Computed values

Ru<sub>2</sub>La<sub>3</sub>Ca (P6/mmm, #191) | r²SCAN | magnetic moment: 0.00 μB/atom
RbGe2F5 (Ima2) | r2SCAN+rVV10 | density: 3.52 g/cm³ | energy above competing phases: 113 meV/atom | cohesive energy: 4.11 eV/atom
Sr<sub>2</sub>SiSe<sub>4</sub> (P2<sub>1</sub>, #4) | HSE | computed band gap: 3.34 eV
GaSe, doped with 10^16.1 cm⁻³ Cd, grown at 500 °C with anion share 1 | HSE06 defect energies in mass-action equilibrium | log10 of the holes per cm³: 15.27
PbPd<sub>2</sub>Ac (Fm-3m, #225), (110) facet | r2SCAN+rVV10 | work function: 2.76 eV
Dy5Pd2Pb (I4/mcm) | r²SCAN | volume: 25.7 Å³/atom
Al<sub>2</sub>CuNi (P4/mmm, #123) | r²SCAN | magnetic moment: 0.00 μB/atom
1H-CaAlSi (P-6m2) | r²SCAN | density: 2.37 g/cm³ | energy above competing phases: -3 meV/atom | cohesive energy: 3.90 eV/atom | states at Fermi level: 0.32 per eV per atom
AlIn<sub>2</sub>AsSe<sub>3</sub> (Cm, #8) | HSE06+D3 | volume: 26.2 Å³/atom
Cs5GdO4 (Cmc21) | r²SCAN (remark: the magnetic order is undecided) | magnetic moment: 0.70 μB/atom
+1.2%-strained surface with Cl-Si-O-Si(O)-H dimer units | r2SCAN ΔSCF with a full core hole | O 1s shift: -0.62 eV | Si 2p shift of the left atom: 1.72 eV
CuSbI (P-3m1, #164), (0001) facet | HSE06, with the vacuum from r2SCAN+rVV10 | ionisation energy by HSE06: 5.00 eV | electron affinity by HSE06: 3.40 eV
Al<sub>16</sub>Ga<sub>20</sub>N<sub>36</sub>:Mg | HSE06 multiphonon capture (equal parabolas, linear coupling) plus radiative capture | log10 of the hole capture coefficient: -4.40 cm³/s
Nb4N5 (I4/m) | r²SCAN | computed band gap: 0.00 eV
ZrAsP (Pnma, #62) | DFT-LDA | volume: 17.0 Å³/atom
NiNdSb (P6<sub>3</sub>/mmc, #194) | r²SCAN | formation energy: -0.92 eV/atom